Simulation summary

formula  system  method  remark  net Bader charge of the strontium atom under attack [e]  atoms-in-molecules (AIM) net charge of the leaving oxygen [e]  Bader effective charge of the N atom originating from the molecule [e]  Bader charge on the transferred H atom [e]
amorphous SrTiO3  reaction Sr-O + NH3 → Sr-NH2 + H-O of one molecule with one Sr-O bond, at one 2.5 Å bond picked as typical, with the attacked Sr bonded to 8 O, and the leaving O to 1 Ti and 3 Sr at angles of 94°, 106° and 114° to the bond, with the molecule beside it, before it reacts  r2SCAN+rVV10  a learned potential made the glass; other bonds change too  1.60  -1.26  -1.36  0.47